Calculations on a sheet of Zr4S5SeTe2 (space group Pm) (1 layer) with mBEEF (remark: doubtful: it includes the strain energy of another functional's geometry) yield an E_form of -1.5 eV per atom. With TPSSh, we obtain for orthorhombic Cd2SnO4 a calculated largest energy gap near the Fermi level of 1.466 eV and a calculated E_gap (HOMO-LUMO) of 1.466 eV. Calculations on Bi substituting for Cd (site 1 of 2) in MgCd3Te4 (space group Amm2) (8.33% Bi) with GW (G0W0@r²SCAN) yield a calculated largest energy gap near the Fermi level of 0.975 eV and a calculated E_gap (HOMO-LUMO) of 0.598 eV. Calculations on RaCaScSbO6 (space group F-43m) with DFT-PBEsol (remark: doubtful) yield a directional harmonic mean hole mass ⟨1/mh*⟩⁻¹ of 1.207 m_0.